rhombohedral CBiO₃ (R-3m) | r²SCAN+D3(BJ) | formation energy per atom -1.34 eV per atom
tetragonal BaPt₂Sn₂ (I4/mmm) | PBEsol | formation energy per atom -0.71 eV per atom
orthorhombic Ba₃SiO (Imma) | PBEsol+D3(BJ) (remark: doubtful: it includes the strain energy of another functional's geometry) | formation energy per atom -1.31 eV per atom
Ba2IrBiO6 (P-1) | LDA (remark: doubtful: it includes the strain energy of another functional's geometry) | formation energy per atom -2.22 eV per atom
TaOI2 (C2/m) | rVV10 | formation energy per atom -1.63 eV per atom
orthorhombic Mg₃ZnTe₄ (Pmm2) | PET-MAD-S 1.6 (machine-learned potential) | formation energy per atom -0.95 eV per atom
monoclinic B₄As₃P (Cm) | r²SCAN+D3(BJ) (remark: doubtful: it includes the strain energy of another functional's geometry) | formation energy per atom -0.19 eV per atom
GaAl3P3As (Pm) | PBEsol | formation energy per atom -0.49 eV per atom
rhombohedral Au₂AgAl (R-3m) | PBEsol | formation energy per atom -0.19 eV per atom
BS (Fm-3m) | RPA@r²SCAN | formation energy per atom 0.72 eV per atom
tetragonal Ba₄SrO₅ (I4/m) | SOGGA (remark: doubtful: it includes the strain energy of another functional's geometry) | formation energy per atom -2.59 eV per atom
orthorhombic Ga₃AlP₄ (Pmm2) | rVV10 (remark: doubtful: it includes the strain energy of another functional's geometry) | formation energy per atom -0.47 eV per atom
AlY2Sc (P4/mmm) | PBEsol | formation energy per atom -0.18 eV per atom
PbZn3Se2Te2 (Cm) | PBEsol | formation energy per atom -0.39 eV per atom
orthorhombic NiAgCu₃ (Imm2) | AM05 (remark: doubtful: it includes the strain energy of another functional's geometry) | formation energy per atom 0.08 eV per atom
rhombohedral B₂PSb (R3m) | RPA@r²SCAN | formation energy per atom 0.03 eV per atom
tetragonal Ag₄Cu₂Ga (I4/mmm) | LDA (remark: doubtful: it includes the strain energy of another functional's geometry) | formation energy per atom 0.12 eV per atom
Zr3S3SeTe2 (P31m) | r²SCAN+D3(BJ) | formation energy per atom -1.55 eV per atom
orthorhombic MgCdHf₂O₆ (Amm2) | MACE-MPA-0 (machine-learned potential) | formation energy per atom -2.88 eV per atom
CaZrO3 (R3c) | MS-B86bl | formation energy per atom -3.22 eV per atom [measured: CaZrO3 (Pnma): formation enthalpy = -1766.9 kJ/mol (298 K)]
BePb3S4 (C2/m) | r2SCAN | formation energy per atom -0.67 eV per atom
triclinic K₃H₃BrCl₂I₃ (P1) | r2SCAN | formation energy per atom -1.14 eV per atom
ZrTiCl6 (Fm-3m) | r2SCAN (remark: not the ground state) | formation energy per atom -1.88 eV per atom
tetragonal Sc₃CdGa₂ (P4/mmm) | GAM | formation energy per atom -0.48 eV per atom